r2SCAN+D3(BJ) gives a nanosheet of CdTeMoO6 (No. 113) (1 layer) a cleavage energy of 0.56 J/m2. EAM (force field) predicts that AlAg3 (Pm-3m) has a GH of 30.54 GPa, an E_VRH of 82.83 GPa, an alloy formation energy referenced to the Fm-3m phases of silver and aluminum of -25.02 meV per atom, a Poisson's ratio (Voigt–Reuss–Hill average) of 0.356, a polycrystalline P-wave velocity of 3.979 km/s and a S-wave velocity of the polycrystalline material of 1.881 km/s.